First-principles data

compound & symmetry & system & functional & remark & result \\
\hline
Cs$_{4}$CdNi$_{3}$F$_{12}$ & R$\bar{3}$m & - & B1WC & - & computed widest gap in the density of states around E$_{F}$ 4.600 eV; computed gap between the highest occupied and lowest unoccupied levels 4.600 eV; largest local magnetic moment (spin contribution) 1.745 μB \\
L12 CrPt3 & Pm-3m & Hf substituting for Cr, 1 in 8 & PBEsol & - & electronic density of states near the Fermi level (within about 0.4 eV) 1.033 states/eV per atom; spin polarisation in the vicinity of the Fermi level 59.68 %; net spin magnetic moment per cell 18.76 μB; largest local magnetic moment (spin contribution) 2.811 μB \\
BaAl$_{4}$O$_{7}$ & Pmn2$_{1}$ & Ga atom occupying an Al lattice site (site 2 of 2), 6.25% Ga-doped & HSE06 & - & computed widest gap in the density of states around E$_{F}$ 5.917 eV; computed gap between the highest occupied and lowest unoccupied levels 5.917 eV \\
Ti$_{5}$Ge$_{3}$ & P6$_{3}$/mcm & Sc atom occupying a Ge lattice site, on 1 of 12 sublattice sites & PBEsol & - & electronic density of states near the Fermi level (within about 0.4 eV) 0.850 states/eV per atom \\
La$_{3}$CoAl$_{3}$Sn$_{2}$ & P$\bar{6}$2m & - & r2SCAN & - & atomic volume 24.4 Å^3/atom \\
dugganite-type Pb$_{3}$Mn$_{3}$P$_{2}$TeO$_{14}$ & - & neutral vacancy on the O sublattice (site 1 of 3), calculated in a cell of 46 atoms & r2SCAN & not the ground state & net spin magnetic moment per cell 30 μB; largest local magnetic moment (spin contribution) 4.207 μB \\
SrCa$_{2}$YSe$_{4}$ & P2/m & neutral vacancy on the Ca sublattice (site 2 of 2), 32-atom supercell, elemental reference states & PET-MAD-S 1.6 (machine-learned potential) & - & formation energy E$_{f}$ 1.43 eV \\
Ir$_{2}$NiCu$_{2}$Al$_{5}$ & Amm2 & Cd atom occupying an Al lattice site (next to 6 Al, 6 Cu and 2 Ni), on 1 of 20 sublattice sites & PBEsol & - & electronic density of states near the Fermi level (within about 0.4 eV) 0.278 states/eV per atom \\